Calculations on Cd-site In in trigonal Zn₃CdMg₂O₆ [P3m1, trigonal] (1 out of 4) with PET-OMat-S (machine-learned potential) yield a substitution energy of 0.22 eV.

With rVV10, we obtain for Ga-site Pb in trigonal GaIn₃Se₃S [P3m1, trigonal] (1 out of 4) a substitution energy of 1.14 eV.

With optB88-vdW, we obtain for Sr-site Zr in tetragonal Al₄Sr [I4/mmm, tetragonal] (1 out of 5) (remark: doubtful: it includes the strain energy of another functional's geometry) a substitution energy of 2.19 eV.

With DFT (PBE), we obtain for Ge-site Bi in tetragonal Pd₂CaGe₂ [I4/mmm, tetragonal] (ε_biaxial = -1.5%, strain plane (001) in the ordered-cell basis, doping level 1/10) a substitution energy of 0.90 eV.

Calculations on Zn substituting for Sb in BiSbSeTe2 [R3m] (1 in 7) with PBE+D3 (remark: doubtful: it includes the strain energy of another functional's geometry) yield a substitution energy of 0.24 eV.

Calculations on Te substituting for Sb in Al4PAs2Sb [Pm] (1 in 4) with AM05 (remark: doubtful: it includes the strain energy of another functional's geometry) yield a substitution energy of 0.37 eV.

With SevenNet-l3i5 (machine-learned potential), we obtain for Ga-site Ge in tetragonal GaIn₃Te₄ [I-42m, tetragonal] (1 out of 4) a substitution energy of 0.82 eV.

With r2SCAN meta-GGA, we obtain for Se substituting for F in Ta2F [Fmmm] (1 in 12) a substitution energy of 2.62 eV.

Calculations on Sb substituting for Sn in GeSiCSn [P3m1] (1 in 9) with PET-OMat-S (machine-learned potential) yield a substitution energy of 1.04 eV.

Calculations on Sn-site Sb in trigonal SnZrS₂Se₂ [P3m1, trigonal] (1 out of 4) with MACE-MPA-0+D3(BJ) (machine-learned potential) yield a substitution energy of 0.84 eV.

With PET-OMat-S (machine-learned potential), we obtain for Cr-site Mn in tetragonal CrTiN₂ [P4/mmm, tetragonal] (1 out of 8) a substitution energy of 0.27 eV.

With r2SCAN meta-GGA, we obtain for In-site Zn in orthorhombic Na₃InO₂ [Pmmm, orthorhombic] (1 out of 4) a substitution energy of -0.72 eV.